Computed values

[r2SCAN meta-GGA] BaMgPH (space group P6_3mc): effective mass of electrons = 0.42 mₑ